r2SCAN + SOC gives LiSrLaF6 [P3] a valence split off energy of 0.13 eV, a valence spin splitting of 0.00 meV and a conduction spin splitting of 2 meV.

r2SCAN + SOC gives RbCdScSe3 [P2_1/m] a valence split off energy of 0.33 eV, a valence spin splitting of 0.00 meV, a valence spin splitting coefficient α of 0.00 eV Å, a conduction spin splitting of 0.00 meV and a conduction spin splitting coefficient α of 0.00 eV Å.

r2SCAN + SOC gives Ba2TeSe [R-3m] a valence split off energy of 0.67 eV, a valence spin splitting of 0.00 meV, a valence spin splitting coefficient α of 0.00 eV Å, a conduction spin splitting of 0.00 meV and a conduction spin splitting coefficient α of 0.00 eV Å.

r2SCAN + SOC gives Ag3InTiSe4 [P-43m] a valence split off energy of 0.048 eV, a valence spin splitting of 0.00 meV, a conduction spin splitting of 13 meV and a conduction spin splitting coefficient α of 0.16 eV Å.

r2SCAN + SOC gives MgHgTe2 [I-42d] a valence split off energy of 0.78 eV, a valence spin splitting of 1 meV, a valence spin splitting coefficient α of 0.09 eV Å, a conduction spin splitting of 0.00 meV and a conduction spin splitting coefficient α of 0.10 eV Å.

r2SCAN + SOC predicts that MgCd2ZnSe4 [I-4] has a valence split off energy of 0.36 eV, a valence spin splitting of 0.00 meV, a valence spin splitting coefficient α of 0.06 eV Å and a conduction spin splitting of 0.00 meV.

r2SCAN + SOC predicts that NaCuSe2 [Pnnm] has a valence split off energy of 0.19 eV, a valence spin splitting of 0.00 meV, a valence spin splitting coefficient α of 0.00 eV Å, a conduction spin splitting of 0.00 meV and a conduction spin splitting coefficient α of 0.00 eV Å.

r2SCAN + SOC gives BaBe2AsP [I4mm] a valence split off energy of 0.26 eV, a valence spin splitting of 0.00 meV and a conduction spin splitting of 0.00 meV.

r2SCAN + SOC predicts that Be2Si2AsP3 [C2] has a valence split off energy of 0.12 eV, a valence spin splitting of 1 meV, a valence spin splitting coefficient α of 0.14 eV Å and a conduction spin splitting of 0.00 meV.

r2SCAN + SOC predicts that Ti2RuPdSb2 [I-42d] has a valence split off energy of 0.13 eV, a valence spin splitting of 0.00 meV and a conduction spin splitting of 0.00 meV.

r2SCAN + SOC predicts that NaSr2LaS4 [P2/m] has a valence split off energy of 0.080 eV, a valence spin splitting of 0.00 meV, a valence spin splitting coefficient α of 0.00 eV Å, a conduction spin splitting of 0.00 meV and a conduction spin splitting coefficient α of 0.00 eV Å.

r2SCAN + SOC gives LaCuSe2 [P2/m] a valence split off energy of 0.16 eV, a valence spin splitting of 0.00 meV, a valence spin splitting coefficient α of 0.00 eV Å, a conduction spin splitting of 0.00 meV and a conduction spin splitting coefficient α of 0.00 eV Å.

r2SCAN + SOC gives Ac2AsH2Cl [P-3m1] a valence split off energy of 0.22 eV, a valence spin splitting of 0.00 meV, a valence spin splitting coefficient α of 0.00 eV Å, a conduction spin splitting of 0.00 meV and a conduction spin splitting coefficient α of 0.00 eV Å.

r2SCAN + SOC predicts that BaCa2As2 [P-3m1] has a valence split off energy of 0.22 eV, a valence spin splitting of 0.00 meV, a valence spin splitting coefficient α of 0.00 eV Å, a conduction spin splitting of 0.00 meV and a conduction spin splitting coefficient α of 0.00 eV Å.

r2SCAN + SOC predicts that Ba2Cu2Se2S [C2/m] has a valence split off energy of 0.13 eV, a valence spin splitting of 0.00 meV, a valence spin splitting coefficient α of 0.00 eV Å, a conduction spin splitting of 0.00 meV and a conduction spin splitting coefficient α of 0.00 eV Å.

r2SCAN + SOC predicts that cubic antiperovskite Ca3SiO has a valence split off energy of 0.030 eV, a valence spin splitting of 0.00 meV, a valence spin splitting coefficient α of 0.00 eV Å, a conduction spin splitting of 0.00 meV and a conduction spin splitting coefficient α of 0.00 eV Å.